Calculated properties

With DFT-PBEsol, we obtain for an As substitutional on P (AsP) (site 3 of 3) in monoclinic SrPt4P6 [C2/c] (1 in 24) a substitutional energy of 0.5 eV.
Calculations on a Cd substitutional on In (CdIn) in tetragonal LaPdIn4Ga2 [P4/mmm] (1 in 16) with r2SCAN+SOC (remark: doubtful: it includes the strain energy of another functional's geometry) yield a substitutional energy of 0.1 eV.
With DFT-PBEsol, we obtain for a Te substitutional on Al (TeAl) in chalcopyrite AgAlS2 [I-42d] (1 in 10) a substitutional energy of 4.4 eV.
Calculations on a Re substitutional on Mn (ReMn) in monoclinic Mn2Fe4PdNi5 [P2/m] (1 in 4) with DFT (r2SCAN) (remark: doubtful) yield a substitutional energy of 1.3 eV.
Calculations on a Sb substitutional on Hg (SbHg) in orthorhombic HHgOF [P212121] (1 in 8) with rVV10 yield a substitutional energy of -1.8 eV.
With r2SCAN+SOC, we obtain for a Ga substitutional on Ge (Ga_Ge) (next to 4 Cu and 4 V) in tetragonal ZrVCu2Ge4 [P4mm] (1 in 16) (remark: doubtful: it includes the strain energy of another functional's geometry) a substitutional energy of -0.1 eV.
With DFT-PBEsol, we obtain for a P substitutional on O (PO) (next to 4 Lu) in pyrochlore Lu2Ir2O7 (1 in 28) a substitutional energy of 8.8 eV.
Calculations on an Al substitutional on Ga (AlGa) in hexagonal Au2Ga2Sn [P63/mmc] (1 in 12) with DFT (LDA) (remark: doubtful: it includes the strain energy of another functional's geometry) yield a substitutional energy of -0.4 eV.
With DFT (r2SCAN), we obtain for a P substitutional on N (PN) (site 5 of 8) in monoclinic YSc4In3N8 [Pm] (1 in 16) a substitutional energy of 2.5 eV.
Calculations on an Au substitutional on Pd (AuPd) (next to 8 Pd, 1 Ru and 5 Ti) in tetragonal Ti3RuPd4 [P4/mmm] (1 in 16) with hybrid DFT (HSE06) yield a substitutional energy of 0.5 eV.
With SCAN+rVV10, we obtain for a Mo substitutional on W (MoW) (next to 2 S and 4 Se) in triclinic W3ReSSe7 [P1] (1 in 6) (remark: doubtful: it includes the strain energy of another functional's geometry) a substitutional energy of -0.6 eV.
With DFT-PBEsol, we obtain for a Sb substitutional on Se (SbSe) (site 2 of 4) in triclinic AgBSe2 [P1] (1 in 16) a substitutional energy of 2.3 eV.